First-principles data

1. rhombohedral NiSn(BO₃)₂ (R3̄): HSE06 hybrid DFT (remark: the magnetic order is undecided) largest atomic moment 1.75 μB, magnetisation 0.00 T, lead of parallel spins over the best other order 0.0 meV per magnetic atom
2. LaLuO3 (Pnma): r²SCAN+U ΔSCF, scaled to measurement energy of Ce³⁺'s lowest 4f-5d absorption 3.84 eV, energy of Ce³⁺'s 5d-4f emission 3.35 eV
3. monoclinic Al₇BN₈ (Cm), selenium interstitial (Seᵢ): r²SCAN, against HSE06's band edges defect's donor level, below the conduction-band bottom 3.35 eV, defect's acceptor level, above the valence-band top 2.73 eV, defect's deepest level, from the nearer band edge 2.36 eV
4. BiBO3 (P21/c): HSE06 hybrid DFT calculated least direct gap 4.46 eV, calculated band gap with spin-orbit coupling 3.87 eV
5. monoclinic HfNi₃Si₂ (hafnium nickel silicide) (C2/m), (113̄) facet: r2SCAN meta-GGA adsorption energy of whole H2S in r2SCAN -0.98 eV
6. Y4Ag3Ga (R-3m): r2SCAN meta-GGA density 6.58 g/cm³, energy above competing phases 17 meV/atom, cohesive energy 3.91 eV/atom, states at Fermi level 0.69 per eV per atom
7. Zr3TiO8 (I-42m): r2SCAN meta-GGA electronic permittivity by r2SCAN 5.25
8. rhombohedral intermetallic Ta₈Ru (R3̄): r²SCAN+rVV10 net magnetic moment 0.00 μB per atom